Calculated properties

H2O adsorbed on Ir(211) with an F precoverage of 12.8 nm⁻², surface cell area 1.09 nm² by r2SCAN+rVV10//rev-vdW-DF2 (remark: the same calculation in rev-vdW-DF2 missed its lab check on clean surfaces; the layer rearranges into a higher form than its reference, and a lower one may exist) => chemisorption or physisorption energy (negative if bound) -1.38 eV, ΔΔE_ads vs. clean surface (positive = weaker binding) -0.48 eV